{"compound": "rhombohedral ordered Mg0.5Zn0.5O", "space_group": "No. 166", "method": "PBEsol", "remark": "doubtful: it includes the strain energy of another functional's geometry", "energy relative to the Pmc21 structure [meV/atom]": 1.74}
{"compound": "trigonal ordered Ga0.5Al0.5N", "space_group": "No. 156", "method": "PBE", "energy relative to the Pmc21 structure [meV/atom]": 5.42}
{"compound": "orthorhombic ordered In0.5Al0.5N", "space_group": "No. 33", "method": "optB86b-vdW", "remark": "doubtful: it includes the strain energy of another functional's geometry", "energy relative to the Pmc21 structure [meV/atom]": -24.26}
{"compound": "trigonal ordered Ga0.5Al0.5As", "space_group": "No. 156", "method": "MS2", "remark": "doubtful: it includes the strain energy of another functional's geometry", "energy relative to the Pmc21 structure [meV/atom]": -1.54}
{"compound": "CdZnO2", "space_group": "R-3m", "method": "MACE-MPA-0 (machine-learned potential)", "energy relative to the Pmc21 structure [meV/atom]": 89.02}
{"compound": "tetragonal ordered CdSe0.5Te0.5", "space_group": "No. 115", "method": "PBE", "remark": "doubtful: it includes the strain energy of another functional's geometry", "energy relative to the Pmc21 structure [meV/atom]": 0.56}
{"compound": "tetragonal TiVO4", "space_group": "No. 119", "system": "started as F222", "method": "r2SCAN", "remark": "doubtful: it includes the strain energy of another functional's geometry", "energy relative to the Pmc21 structure [meV/atom]": -9.12}